First-principles data

formula; space group; case; theory; remark; result
MgZnO₂; Pmc2₁; (010) facet, 16.8 Å film; rigid-ion Morse (force field); -; surface energy 1.22 J/m2
RbNa₂AuO₂; Pnnm; (001) facet, 10.1 Å film; PET-OMat-S (machine-learned potential); -; surface energy 0.54 J/m2
HfZrTi2Se8; -; sheet; mTASK; -; calculated band gap 0.64 eV
BaSr₃Zr₄O₁₂; Pm; neutral V_Sr center (site 1 of 3), 40-atom cell; DFT-r2SCAN; -; "net spin moment of the cell 2 μB; largest spin moment on one atom 0.201 μB"
CuIrS₂; C2/m; (001) facet, 12.2 Å film; DFT-HSE06; -; calculated band gap 1.25 eV
AgPbAsS3; P21/c; (001) surface, 3.6 Å film; DFT-HSE06; -; "mean distance to the nearest neighbour 2.391 Å; distance between the film's outermost nuclei 2.046 Å; shortest distance between two atoms 2.271 Å"
LaCo₂Ga₅; Immm; -; DFT-r2SCAN; -; formation energy -0.42 eV/atom
SmPdP; P6₃/mmc; (112̄0) facet, 4.1 Å film; DFT-PBEsol; -; "density of states within about 0.2 eV of the Fermi level 3.297 states/eV per atom; spin polarisation near the Fermi level 78.10 %; largest spin moment on one atom 5.467 μB"
Y₄ScSe₄; I4/m; (110) facet, 18.5 Å film; vdW-DF-cx; doubtful: it includes the strain energy of another functional's geometry; surface energy 0.98 J/m2
RbK₂I₃; P3̄m1; (112̄0) facet, 12.6 Å film; vdW-DF3-opt2; doubtful: it includes the strain energy of another functional's geometry; surface energy 0.25 J/m2
Sc₂AlN₃; Pmmn; Zr_Sc center (site 2 of 2), 1 in 16; DFT-PBEsol; -; substitution energy 0.14 eV
TaRh3; P63/mmc; (0001) surface, 19.9 Å film; DFT-HSE06; doubtful: it includes the strain energy of another functional's geometry; surface energy 2.69 J/m2
Al₂₆TeP₂₇; F4̄3m; -; DFT-r2SCAN; -; "calculated widest gap near the Fermi level 0.356 eV; calculated gap between filled and empty levels 0.000 eV"
PdGa₃; -; (100)-oriented film, about 8 Å thick, with Al for the outermost Ga; DFT-HSE06; -; calculated band gap 0.00 eV
Ga₄As₃Sb; I4̄2m; Pb_Ga center, 1 in 20; DFT-r2SCAN; -; "lattice constant a 5.832 Å; lattice constant c 11.64 Å; mean distance from the doped site to its 4 nearest neighbours 2.785 Å; change in volume per atom 2.357 %"
RhNiSi2; P4mm; Co substituting for Ni, 12.5% Co; optPBE-vdW; -; density of states within about 0.4 eV of the Fermi level 0.457 states/eV per atom